compound, symmetry, method, B_0 [GPa], measured
Sc2Ir3Ga, P-3m1, GGA-PBEsol, 203, -
Hf₅ZrAlAs₂, No. 38, r2SCAN meta-GGA, 133, -
Ta₂RuSi₂, No. 12, GGA-PBEsol, 235, -
Mg₂GaPN₄, No. 31, HSE06 hybrid DFT, 174, -
half-Heusler TiPtGe, -, HSE06 hybrid DFT, 174, -
TaRu₂Ge, No. 139, PET-OMAD-S (machine-learned potential), 247, -
Cd4SSe2Te, Amm2, r2SCAN meta-GGA, 50, -
CaNb₂O₆, No. 12, PET-MAD-S 1.6+D3(BJ) (machine-learned potential), 100, -
Hf₅CuZn₄, No. 123, MACE-MPA-0 (machine-learned potential), 110, -
VNbO₄, No. 12, PET-OMat-S (machine-learned potential), 155, -
Pd₉GaSn₂, No. 123, HSE06 hybrid DFT, 165, -
Ba₄Mg₄SiGe₃, No. 6, r2SCAN meta-GGA, 33, -
DyBiV2O8, I-4m2, SevenNet-0 (machine-learned potential), 122, -
CaZn₄Si₃, No. 123, DFT-LDA, 87, -
PbTe, P63/mmc, GGA-PBEsol, 43, PbTe (Fm-3m): bulk modulus = 39.8 GPa
PbF₃, No. 225, GGA-PBEsol, 51, -
La₂NiGa₆, No. 225, GGA-PBEsol, 86, -
Co₃NiCu₂, No. 187, GGA-PBEsol, 212, -
RbHI₂, No. 140, HSE06 hybrid DFT, 8, -
Y₆Ag₄AlGa, No. 12, r2SCAN meta-GGA, 71, -
Mn₂Fe₄Co, No. 160, PET-OMat-S (machine-learned potential), 62, -
Ir₂RhCo₃, No. 156, r2SCAN meta-GGA, 256, -
Zr₃RuLiZn, No. 139, PET-OMAD-S (machine-learned potential), 106, -
CaMgPt₂Al, No. 119, GGA-PBEsol, 97, -